Computed values

DFT (PBEsol) predicts that a neutral Ba-on-Sr antisite in BaSrPdAl (space group R3m) (28-atom cell, from the pure elements) has a defect formation enthalpy ΔH_f of 0.0 eV.

PBEsol+D3(BJ) gives hcp Ag (space group P63/mmc) a DOS near E_F (about ±0.2 eV) of 0.291 states/eV per atom and a mean carrier speed at the Fermi energy of 13.07 10⁵ m/s.

HSE06 hybrid DFT gives Oᵢ⁰ in ordered In₀.₆₂₅Ga₀.₃₇₅P (space group #8) (32-atom supercell) a computed largest energy gap near the Fermi level of 1.803 eV and a computed energy gap between occupied and unoccupied states of 1.803 eV.

BLYP gives a neutral N vacancy in Ti4SnBiN2 (space group P-6m2) (32-atom cell, from the pure elements) (remark: doubtful: it includes the strain energy of another functional's geometry) a defect formation enthalpy ΔH_f of 4.0 eV.

r2SCAN meta-GGA gives a Na₂AgAuTe₂(112̄0) slab (space group #187) (4.7-Å-thick slab) an electron affinity χ of 2.9 eV.

DFT (PBEsol) predicts that Si_{Bi} in Li₂AgBiCl₆ (space group #146) (1-in-4 replacement) has a total spin moment per cell of 1 μ_B and a maximum local spin moment of 0.318 μ_B.

r2SCAN meta-GGA predicts that Mo substituting for Ti (site 1 of 2) in HfTi5Nb2N8 (space group I4/mmm) (1 in 10) has a DOS near E_F (about ±0.4 eV) of 0.423 states/eV per atom.

N12 predicts that I_{Te} in Nb₃AsTe₃ (space group #176) (1-in-18 replacement) (remark: doubtful: it includes the strain energy of another functional's geometry) has a substitution energy E_sub of 0.9 eV.

r²SCAN+D3(BJ)-ATM predicts that V_{Pd}⁰ (6-fold site) in Pd₅CuSe₈ (space group #119) (28-atom supercell) has a DOS near E_F (about ±0.4 eV) of 0.525 states/eV per atom.

EAM (force field) predicts that Pt₄AgCu₅ (space group #123) has a Hill shear modulus of 50.17 GPa, an E_Hill of 136.7 GPa, an elastic modulus C11 of 248.3 GPa, an elastic modulus C12 of 106.7 GPa, an elastic modulus C13 of 148.4 GPa and an elastic modulus C33 of 190.7 GPa.

DFT-LDA predicts that the (010) surface of Ba3SnCl2 (space group Immm) (9.9 Å film) has a work function φ of 1.9 eV.

r2SCAN meta-GGA gives Mn_{As}⁰ in CaMn₂NAs (space group #63) (30-atom supercell) a mean radial displacement of the defect's first coordination shell (positive outward) of -0.012 Å and a greatest distance moved by any host atom of 0.174 Å.

r²SCAN+SOC gives the (10-10) surface of Mg2Au4CuSn (space group R-3m) (6.6 Å film) a work function φ of 4.3 eV.

AM05 predicts that ZrNbTa2SiGe (space group Imm2) has a DOS near E_F (about ±0.4 eV) of 0.466 states/eV per atom.

DFT-LDA gives an Y₄ZnAl₃(110) slab (space group #123) (7.5-Å-thick slab) (remark: doubtful) a DOS near E_F (about ±0.2 eV) of 1.037 states/eV per atom.

r2SCAN meta-GGA predicts that Al_{Zn} in LaPt₄Zn (space group #65) (1-in-6 replacement) has a DOS near E_F (about ±0.4 eV) of 0.381 states/eV per atom.

PET-OMat-S (machine-learned potential) predicts that CsRb3Gd4Se8 (space group R-3m) has an elastic modulus C44 of 19.17 GPa, a max. Γ phonon freq. (computed cell) of 160.3 cm^-1, an E_mix (ref. RbGdSe₂ and CsGdSe₂, both R3̄m) of 3.571 meV atom⁻¹, a Hill-averaged Poisson ratio of 0.255, a v_L (polycrystal) of 3.387 km s⁻¹ and a S-wave velocity of the polycrystalline material of 1.943 km s⁻¹.

r2SCAN meta-GGA gives a neutral Na vacancy (site 1 of 2) in Na2SrSnI6 (space group R3) (40-atom cell) a mean radial displacement of the defect's first coordination shell (positive outward) of 0.025 Å and a greatest distance moved by any host atom of 0.193 Å.

MS-B86bl gives an In₂SbTe(110) slab (space group #123) (9.1-Å-thick slab) a DOS near E_F (about ±0.2 eV) of 0.363 states/eV per atom.

r2SCAN meta-GGA gives C_{O} (3-fold site) in MgRh₂BiO₆ (space group #146) (1-in-24 replacement) a DOS near E_F (about ±0.4 eV) of 0.257 states/eV per atom.

BEEF-vdW gives In2NbVO8 (space group I-4) (remark: doubtful) a CBM effective mass of 1.44 mₑ.

HSEsol predicts that the (100) surface of ZrTi3Ge2 (space group I4mm) (5.6 Å film) (remark: doubtful: it includes the strain energy of another functional's geometry) has a surface energy σ of 2.3 J m⁻².

r2SCAN meta-GGA predicts that a neutral Ta vacancy (site 1 of 3) in a sheet of Ta3WSe8 (36-atom cell) has a height difference Δz between the highest and lowest atoms of 3.512 Å, a mean radial displacement of the defect's first coordination shell (positive outward) of 0.072 Å and a greatest distance moved by any host atom of 0.230 Å.

r2SCAN meta-GGA predicts that a Ge₃C(112̄0) slab (space group #166) (7.3-Å-thick slab) has a surface energy σ of 0.8 J m⁻².